Simulation summary

CaGaSn2 (space group I4/mmm, no. 139)
functional: r2SCAN meta-GGA
per-atom electron population of the occupied Ga(4s) states: 1.7
occupied Ga 4s band center relative to the Fermi level: -5.18 eV
per-atom electron population of the occupied Ga(4p) states: 1.9
occupied Ga 4p band center relative to the Fermi level: -2.90 eV
per-atom electron population of the occupied Sn(5s) states: 1.5
occupied Sn 5s band center relative to the Fermi level: -6.94 eV

Ti2TaV2B6 (space group Cmmm, no. 65)
functional: r2SCAN meta-GGA
per-atom electron population of the occupied Ti(3d) states: 2.9
occupied Ti 3d band center relative to the Fermi level: -2.32 eV
per-atom electron population of the occupied Ta(5d) states: 3.9
occupied Ta 5d band center relative to the Fermi level: -4.43 eV
per-atom electron population of the occupied V(3d) states: 3.9
occupied V 3d band center relative to the Fermi level: -1.97 eV

K2Mn2C12O12·2H2O (space group P2_1/c, no. 14)
functional: r2SCAN+rVV10
per-atom electron population of the occupied C(2p) states: 2.1
normalized first moment of the occupied C 2p projected density of states about the VBM: -6.67 eV
per-atom electron population of the occupied O(2p) states: 4.8
normalized first moment of the occupied O 2p projected density of states about the VBM: -5.08 eV

Ho2ReC2 (space group Pnma, no. 62)
functional: r2SCAN meta-GGA
per-atom electron population of the occupied Ho(5d) states: 2.0
per-atom electron population of the occupied Re(5d) states: 5.7
occupied Re 5d band center relative to the Fermi level: -3.29 eV
per-atom electron population of the occupied C(2p) states: 3.3
occupied C 2p band center relative to the Fermi level: -3.45 eV

Zr6Sn2O (space group P4/mnc, no. 128)
functional: r2SCAN meta-GGA
per-atom electron population of the occupied Zr(4d) states: 3.1
occupied Zr 4d band center relative to the Fermi level: -1.63 eV
per-atom electron population of the occupied Sn(5s) states: 1.3
occupied Sn 5s band center relative to the Fermi level: -8.20 eV
per-atom electron population of the occupied Sn(5p) states: 3.0
occupied Sn 5p band center relative to the Fermi level: -3.03 eV

PdZrSe2 (space group P2_1/c, no. 14)
functional: r2SCAN+rVV10
per-atom electron population of the occupied Pd(4d) states: 9.1
normalized first moment of the occupied Pd 4d projected density of states about the VBM: -3.26 eV
per-atom electron population of the occupied Zr(4d) states: 2.8
normalized first moment of the occupied Zr 4d projected density of states about the VBM: -3.19 eV
per-atom electron population of the occupied Se(4p) states: 4.5
normalized first moment of the occupied Se 4p projected density of states about the VBM: -3.21 eV

Sr5Fe5O14 (space group Pmmm, no. 47)
functional: r2SCAN+U
per-atom electron population of the occupied Fe(3d) states: 5.7
occupied Fe 3d band center relative to the Fermi level: -5.77 eV
per-atom electron population of the occupied O(2p) states: 5.2
occupied O 2p band center relative to the Fermi level: -2.68 eV

LaFe2Co2B (space group Cmm2, no. 35)
functional: r2SCAN meta-GGA
per-atom electron population of the occupied La(5d) states: 2.5
occupied La 5d band center relative to the Fermi level: -2.70 eV
per-atom electron population of the occupied La(4f) states: 0.2
occupied La 4f band center relative to the Fermi level: -1.84 eV
per-atom electron population of the occupied Fe(3d) states: 6.7
occupied Fe 3d band center relative to the Fermi level: -2.72 eV

BaGa4Ge3 (space group P4/mmm, no. 123)
functional: r2SCAN meta-GGA
per-atom electron population of the occupied Ge(4s) states: 1.4
occupied Ge 4s band center relative to the Fermi level: -8.67 eV
per-atom electron population of the occupied Ge(4p) states: 2.8
occupied Ge 4p band center relative to the Fermi level: -3.63 eV

Y2PSe (space group Pmmn, no. 59)
functional: r2SCAN meta-GGA
per-atom electron population of the occupied Y(4d) states: 2.1
per-atom electron population of the occupied P(3p) states: 4.0
occupied P 3p band center relative to the Fermi level: -3.41 eV
per-atom electron population of the occupied Se(4p) states: 4.7
occupied Se 4p band center relative to the Fermi level: -4.89 eV

Y5Fe2S2 (space group Cmcm)
functional: r2SCAN meta-GGA
per-atom electron population of the occupied Y(4d) states: 2.1
occupied Y 4d band center relative to the Fermi level: -2.08 eV
per-atom electron population of the occupied Fe(3d) states: 6.8
occupied Fe 3d band center relative to the Fermi level: -2.24 eV
per-atom electron population of the occupied S(3p) states: 4.7
occupied S 3p band center relative to the Fermi level: -4.86 eV

Ti6Sn2S (space group P-62m)
functional: r2SCAN meta-GGA
per-atom electron population of the occupied S(3p) states: 4.4
occupied S 3p band center relative to the Fermi level: -6.48 eV

BiBS3O12 (space group C2/c)
functional: r2SCAN meta-GGA
per-atom electron population of the occupied S(3p) states: 1.3
normalized first moment of the occupied S 3p projected density of states about the VBM: -6.41 eV
per-atom electron population of the occupied O(2p) states: 4.8
normalized first moment of the occupied O 2p projected density of states about the VBM: -3.07 eV

K2RuONCl5 (space group Pnma)
functional: r2SCAN meta-GGA
per-atom electron population of the occupied N(2p) states: 2.6
normalized first moment of the occupied N 2p projected density of states about the VBM: -8.07 eV
per-atom electron population of the occupied Cl(3p) states: 5.5
normalized first moment of the occupied Cl 3p projected density of states about the VBM: -2.30 eV

Mn3(AsO4)(OH)4 (space group Pnma)
functional: r2SCAN+U
per-atom electron population of the occupied As(4p) states: 1.2
normalized first moment of the occupied As 4p projected density of states about the VBM: -6.05 eV
per-atom electron population of the occupied O(2p) states: 5.1
normalized first moment of the occupied O 2p projected density of states about the VBM: -4.22 eV

LaY3Pd4 (space group Pm, no. 6)
functional: r2SCAN meta-GGA
per-atom electron population of the occupied Pd(4d) states: 9.3
occupied Pd 4d band center relative to the Fermi level: -3.41 eV

LaIrGa (space group P-62m, no. 189)
functional: r2SCAN meta-GGA
per-atom electron population of the occupied Ga(4s) states: 1.2
occupied Ga 4s band center relative to the Fermi level: -6.38 eV
per-atom electron population of the occupied Ga(4p) states: 2.0
occupied Ga 4p band center relative to the Fermi level: -2.96 eV

C2H8AgN2O4Re (space group P-1)
functional: r2SCAN+rVV10
per-atom electron population of the occupied O(2p) states: 4.7
normalized first moment of the occupied O 2p projected density of states about the VBM: -3.61 eV
per-atom electron population of the occupied N(2p) states: 4.0
normalized first moment of the occupied N 2p projected density of states about the VBM: -5.70 eV
per-atom electron population of the occupied H(1s) states: 0.6
normalized first moment of the occupied H 1s projected density of states about the VBM: -6.07 eV

copper(II) fluoride (CuF2) (space group Pbca, no. 61)
functional: r2SCAN+U
per-atom electron population of the occupied Cu(3d) states: 9.1
normalized first moment of the occupied Cu 3d projected density of states about the VBM: -2.62 eV
per-atom electron population of the occupied F(2p) states: 5.7
normalized first moment of the occupied F 2p projected density of states about the VBM: -2.92 eV

LiLa4Cd3 (space group I4/mmm)
functional: r2SCAN meta-GGA
per-atom electron population of the occupied La(5d) states: 2.5
occupied La 5d band center relative to the Fermi level: -1.19 eV
per-atom electron population of the occupied La(4f) states: 0.1
occupied La 4f band center relative to the Fermi level: -0.76 eV
per-atom electron population of the occupied Cd(4d) states: 9.9
occupied Cd 4d band center relative to the Fermi level: -8.83 eV

Rb2PaNpO6 (space group P4/mmm, no. 123)
functional: r2SCAN meta-GGA
per-atom electron population of the occupied Np(6d) states: 1.6
normalized first moment of the occupied Np 6d projected density of states about the VBM: -4.36 eV
per-atom electron population of the occupied Np(5f) states: 3.7
normalized first moment of the occupied Np 5f projected density of states about the VBM: -1.78 eV
per-atom electron population of the occupied O(2p) states: 4.7
normalized first moment of the occupied O 2p projected density of states about the VBM: -3.54 eV

Sr6PtAg2 (space group P2_1/c, no. 14)
functional: r2SCAN meta-GGA
per-atom electron population of the occupied Pt(5d) states: 9.6
occupied Pt 5d band center relative to the Fermi level: -3.17 eV
per-atom electron population of the occupied Ag(4d) states: 9.9
occupied Ag 4d band center relative to the Fermi level: -4.92 eV

Nd2B5 (space group C2/c, no. 15)
functional: r2SCAN meta-GGA
per-atom electron population of the occupied Nd(5d) states: 2.0
occupied Nd 5d band center relative to the Fermi level: -2.85 eV
per-atom electron population of the occupied B(2p) states: 2.4
occupied B 2p band center relative to the Fermi level: -4.50 eV

Ac3Ga6O14 (space group P321)
functional: r2SCAN meta-GGA
per-atom electron population of the occupied Ga(4s) states: 0.5
occupied Ga 4s band center relative to the Fermi level: -5.06 eV
per-atom electron population of the occupied Ga(4p) states: 0.8
occupied Ga 4p band center relative to the Fermi level: -2.92 eV
per-atom electron population of the occupied Ac(6d) states: 1.0
occupied Ac 6d band center relative to the Fermi level: -2.27 eV